DFT results

r²SCAN gives Ag$_{7}$Cu (Pmmm, No. 47) an enthalpy of formation of 0.04 eV/atom. optPBE-vdW predicts that Mn$_{5}$Fe$_{4}$Ni (P4/mmm, No. 123) has an enthalpy of formation of 0.08 eV/atom. PET-OMAD-S+D3(BJ) (machine-learned potential) gives rhombohedral S (R$\bar{3}$, No. 148) (+0.75% isotropic strain within the (0001) plane) (remark: doubtful: it relaxed to a cell whose proportions differ from the given one's by over 8%) an energy relative to the unstrained structure of 0.350 meV atom⁻¹ and an average of the two in-plane principal stresses (tension taken as positive) of 0.380 GPa. HSE06 gives ordered Ba$_{0.5}$Sr$_{0.5}$ScF$_{5}$ (C2, No. 5) a ρ$_{calc}$ of 3.283 g cm⁻³, an average nearest-neighbor distance of 2.077 Å, a cell parameter a of 9.747 Å, a lattice parameter b of 7.053 Å, a c lattice constant of 8.185 Å and a lattice angle β of the conventional cell of 114.8 degrees. rVV10 gives In3Se4 (R-3m) (at 2 GPa) a volume per atom of 25.3 Å^3/atom. r²SCAN gives ZrTi$_{2}$Pt$_{2}$NiGe$_{3}$ (P1, No. 1) (P1-type order, 56% pairs of dissimilar atoms) a computed bandgap energy of 0.87 eV. r²SCAN gives MoMn3Pd12 (P4/mmm) a net magnetic moment μ of 0.91 μB per atom. PBEsol gives CuAsN$_{2}$ (C2, No. 5) an electronic DOS in a window of about ±0.4 eV centered on the Fermi energy of 0.422 states/eV per atom and an energy difference ΔE with respect to the I$\bar{4}$2d ordered configuration of 123.4 meV atom⁻¹. PBEsol predicts that Mo$_{2}$W$_{2}$PdPt$_{7}$ (Pmm2, No. 25) (+0.75% isotropic strain within the (001) plane) has an electronic DOS in a window of about ±0.4 eV centered on the Fermi energy of 0.558 states/eV per atom, an energy relative to the unstrained structure of 3.122 meV atom⁻¹ and an average of the two in-plane principal stresses (tension taken as positive) of 4.500 GPa. HSE06 predicts that ordered Hg$_{0.2}$Mg$_{0.4}$Zn$_{0.4}$Se$_{0.2}$Te$_{0.8}$ (Cm, No. 8) (+2% (010) biaxial strain, out-of-plane dimension fixed) has a computed minimum vertical band gap of 1.001 eV. HSE06 gives Ta5VCo10 (Immm) (+3% biaxial strain in the (001) plane, other dimensions held) an electronic DOS in a window of about ±0.4 eV centered on the Fermi energy of 0.426 states/eV per atom, an electron spin polarization in an energy window around E$_{F}$ of 29.69 % and a maximum site-projected spin moment of 1.905 μB. r²SCAN gives Ru$_{4}$FeAl$_{3}$ (P4/mmm, No. 123) (uniaxially strained by -2.25% along [001]) a computed bandgap energy of 0.00 eV. HSE06 predicts that Ga2SeSTe (Cc) (+3% shear strain between [010] and [001]) has a threshold energy for strong absorption (10 per micrometer) of 3.223 eV, an optical reflectance for 589 nm light of 20.88 %, an index of refraction at 589 nm of 2.683, an extinction coefficient at 589 nm of 0.000, an index of refraction at 193 nm of 2.375 and an extinction coefficient at 193 nm of 2.093. PBEsol gives NbFe$_{2}$ (Fd$\bar{3}$m, No. 227) a net magnetic moment μ of 0.55 μB per atom. PBEsol+DMFT predicts that HfCo8 (I4/mmm) has a largest long-lived d-shell local moment in the paramagnetic state of 0.703 μB, a maximum instantaneous local moment of a d shell of 1.575 μB and a QP mass enhancement of 2.115. LDA gives CrHfCN (R3m) (remark: not the ground state) an electronic DOS in a window of about ±0.2 eV centered on the Fermi energy of 0.750 states/eV per atom, a mean magnitude of the group velocity on the Fermi surface of 2.411 10⁵ m/s, an electron spin polarization in an energy window around E$_{F}$ of 49.70 % and a maximum site-projected spin moment of 1.748 μB.